Calculated properties

Calculations on ReOs3B4 (P-6m2) with r2SCAN meta-GGA yield a ΔH<sub>f</sub> of -0.3 eV per atom.